We ran DFT (r2SCAN) on InAl2N3 [Cmc2_1, No. 36] and found that its enthalpy of formation is -1.11 eV per atom.
We ran r2SCAN+rVV10 on Cs2HgBe11NiHf12Te12 [P1, No. 1] and found that its mass per unit volume is 7.63 g/cm³, its formation energy ΔE_cp relative to the most competing phases is 21 meV per atom, its atomization energy per atom is 4.79 eV per atom and its total DOS at the Fermi energy is 0.21 per eV per atom.
We ran DFT (r2SCAN) on Ba6Ti3Te2O18 [Imm2, No. 44] and found that its incompressibility is 83 GPa.
We ran DFT (r2SCAN) on the (301) facet of Ti4NiCd4 [I4/mmm, No. 139] and found that its vacuum work function is 4.24 eV.
We ran r2SCAN+U on Bi2Mg6O9 [Aem2, No. 39] and found that its mass per unit volume is 5.94 g/cm³ and its formation energy ΔE_cp relative to the most competing phases is 49 meV per atom.
When PrNb2Al20 [Fd-3m, No. 227] is calculated with DFT (r2SCAN), the volume is 17.3 Å^3/atom.
We ran r2SCAN+rVV10 on K2PbSnI2Cl4 [P2_1/c, No. 14] and found that its net magnetization is 0.00 μB per atom.
We ran DFT (r2SCAN) on the (110) facet of Mn2NiAl [F-43m, No. 216] and found that its E_surf is 1.73 J m⁻².